DFT results

[r²SCAN] Ni9CuAl2 (space group P4/mmm): interband ε2 (3 eV) = 9.3, interband ε2 (5 eV) = 7.8
[r²SCAN] YbPd (space group Pm-3m): interband ε2 (3 eV) = 5.9, interband ε2 (5 eV) = 4.8
[r²SCAN] Pt12Ga3Sb (space group P4/mmm): interband ε2 (3 eV) = 22, interband ε2 (5 eV) = 8.1
[r²SCAN] ScZrRu (space group Ima2): interband ε2 (3 eV) = 17, interband ε2 (5 eV) = 8.3
[r²SCAN] Ca2Au3Zn4Ge (space group P-4m2): interband ε2 (3 eV) = 6.1, interband ε2 (5 eV) = 5.5
[r²SCAN] LaMg5In7 (space group Imm2): interband ε2 (3 eV) = 11, interband ε2 (5 eV) = 2.0
[r²SCAN] LaNi3Cu9 (space group C2/m): interband ε2 (0.5 eV) = 91, interband ε2 (0.75 eV) = 59, interband ε2 (1 eV) = 38, interband ε2 (1.25 eV) = 32, interband ε2 (1.5 eV) = 27, interband ε2 (2 eV) = 20
[r²SCAN] Y2MgIr4Sn3 (space group P-4m2): interband ε2 (0.5 eV) = 66, interband ε2 (0.75 eV) = 39, interband ε2 (1 eV) = 24, interband ε2 (1.25 eV) = 17, interband ε2 (1.5 eV) = 20, interband ε2 (2 eV) = 15
[r²SCAN] AgGa6Al12 (space group R-3): interband ε2 (0.5 eV) = 307, interband ε2 (0.75 eV) = 185, interband ε2 (1 eV) = 115, interband ε2 (1.25 eV) = 77, interband ε2 (1.5 eV) = 52, interband ε2 (2 eV) = 25
[r²SCAN] Ru2GaSn (space group P4/mmm): interband ε2 (0.5 eV) = 19, interband ε2 (0.75 eV) = 6.5, interband ε2 (1 eV) = 3.5, interband ε2 (1.25 eV) = 3.3, interband ε2 (1.5 eV) = 4.7, interband ε2 (2 eV) = 13
[r²SCAN] MgZr2Nb (space group C2/m): interband ε2 (3 eV) = 13, interband ε2 (5 eV) = 9.8
[r²SCAN] Rh5CuIn6 (space group P2/m): interband ε2 (0.5 eV) = 61, interband ε2 (0.75 eV) = 37, interband ε2 (1 eV) = 19, interband ε2 (1.25 eV) = 15, interband ε2 (1.5 eV) = 14, interband ε2 (2 eV) = 13